According to vdW-DF2, Sn₄N₄At₃Br (Fmm2) has a volume per atom of 28 Å³ per atom.
According to LDA, rutile TiO2 (P42/mnm) (+3.6% shear strain between [110] and [001]) has a mean clamped-ion dielectric constant of 8.113 and a long-wavelength index of refraction (isotropic average) of 2.848. When unstrained TiO2 (rutile, P42/mnm) is measured, the electronic permittivity is 7.37 (weighted mean over directions) and the refractive index is 2.616 (at 589 nm, lower of two principal indices).
According to B3PW91, GaAl₂P₃ (C222) has a calculated lowest direct band-gap energy E_dir of 2.748 eV.
At the MACE-MPA-0 (machine-learned potential) level, PdZnAs (F4̄3m) shows a volume per atom of 18 Å³ per atom.